We ran SevenNet-0+D3(BJ) (machine-learned potential) on tetragonal In₂GaAlN₄ (space group I4̄, No. 82) (biaxially strained by -1.5% in the (001) plane) and found that its atomic volume is 13.0 Å3/atom. We ran LDA on trigonal Mg₈S₄Se₃Te (space group P3m1, No. 156) (biaxially strained by +2.25% in the (0001) plane) and found that its theoretical band gap Eg is 1.04 eV. When delafossite copper tantalum nitride is calculated with TPSS (remark: doubtful), the electron effective mass is 0.33 m₀. We ran PBE on L21-TiNi₂Al and found that its density of states within about 0.2 eV of the Fermi energy is 0.875 states/eV per atom and its mean magnitude of the group velocity on the Fermi surface is 3.032 10⁵ m/s. We ran GFN1-xTB (tight binding) on orthorhombic Al₄P₃As (space group Amm2, No. 38) and found that its atomic volume is 21.4 Å3/atom. We ran PBE0@PBE on cubic hafnium oxysulfide (space group P2₁3, No. 198) and found that its theoretical lowest direct bandgap is 5.579 eV. When rhombohedral HfZrCN (space group R3m, No. 160) (biaxially strained by -2.4% in the (101̄0) plane) is calculated with CHGNet 0.3.0 (machine-learned potential), the E_strain is 14.48 meV atom⁻¹ and the average of the two in-plane principal stresses (tension taken as positive) is -7.866 GPa. We ran PBEsol on rhombohedral InGaPSb (space group R3m, No. 160) (+3% [112̄0] uniaxial strain) and found that its density of states within about 0.2 eV of the Fermi energy is 0.144 states/eV per atom, its E_strain is 3.664 meV atom⁻¹ and its longitudinal stress in uniaxial tension (+) or compression (−) is 1.567 GPa.